First-principles data

HfTiSSe3, neutral S vacancy defect (Vac(S)) in a sheet, 36-atom simulation cell, with respect to the elemental phases; PBEsol; defect formation enthalpy ΔHf 2.1 eV
cubic Co2GaGe (Fm-3m, #225), neutral Ge vacancy defect (Vac(Ge)), 32-atom simulation cell, with respect to the elemental phases; r2SCAN+rVV10 (remark: doubtful); defect formation enthalpy ΔHf 1.4 eV
tetragonal YAlSn2 (P4/mmm, #123), neutral interstitial Al (Al(i)), 32-atom simulation cell, with respect to the elemental phases; MACE-MPA-0 (machine-learned potential); defect formation enthalpy ΔHf 1.7 eV
hexagonal SrLaPt2P2 (P63/mmc, #194), neutral P-on-Pt antisite (P(Pt)), 36-atom simulation cell, with respect to the elemental phases; MACE-MPA-0 (machine-learned potential); defect formation enthalpy ΔHf 1.3 eV
trigonal Cd3Hg2ZnS6 (P3m1, #156), neutral Hg vacancy defect (Vac(Hg)) (site 2 of 2), 48-atom simulation cell, with respect to the elemental phases; r2SCAN+D3(BJ) (remark: doubtful); defect formation enthalpy ΔHf 2.6 eV
sudovikovite (PtSe2), neutral Pt vacancy defect (Vac(Pt)), 27-atom simulation cell, Pt-rich chemical potentials; MACE-MPA-0 (machine-learned potential) (remark: doubtful: it includes the strain energy of another functional's geometry); defect formation enthalpy ΔHf 2.0 eV
orthorhombic YScN2 (Pmm2, #25), neutral Sc-on-Y antisite (Sc(Y)) (site 3 of 4), 32-atom simulation cell, with respect to the elemental phases; r2SCAN; defect formation enthalpy ΔHf -0.4 eV
trigonal Ga3PAs2 (P3m1, #156), neutral P-on-Ga antisite (P(Ga)) (site 2 of 6), 36-atom simulation cell, with respect to the elemental phases; HSE06 (remark: doubtful: it includes the strain energy of another functional's geometry); defect formation enthalpy ΔHf 3.2 eV
Ta4W3Mo (Pmmm), neutral Ta vacancy (next to 8 W), 32-atom cell, from the pure elements; r2SCAN+SOC (remark: doubtful: it includes the strain energy of another functional's geometry); defect formation enthalpy ΔHf 5.1 eV
Rb2PdAgF6 (I4/mmm), neutral Ag interstitial, 30-atom cell, from the pure elements; HSE06 (remark: doubtful: it includes the strain energy of another functional's geometry); defect formation enthalpy ΔHf 0.7 eV
rhombohedral In4Ga2AlP7 (R3m, #160), neutral In vacancy defect (Vac(In)) (site 4 of 4), 42-atom simulation cell, with respect to the elemental phases; r2SCAN+D3(BJ)-ATM; defect formation enthalpy ΔHf 4.4 eV
monoclinic Ga7AlAs2Sb6 (Pm, #6), neutral Sb vacancy defect (Vac(Sb)) (site 2 of 6), 32-atom simulation cell, with respect to the elemental phases; HSE06 (remark: doubtful: it includes the strain energy of another functional's geometry); defect formation enthalpy ΔHf 3.0 eV